First-principles data

With r²SCAN+rVV10, we obtain for Ba,Ta:HfO2, orthorhombic Pbcn, 6.25% Ba + 12.5% Ta on cation sites (unstressed, disorder represented by a single Hf26Ta4Ba2O64 quasirandom cell) an average Bader charge per Ta atom of 3.04 e, an average Bader charge per Hf atom of 2.73 e, an average Bader charge per Ba atom of 1.57 e and an average Bader charge per O atom of -1.35 e.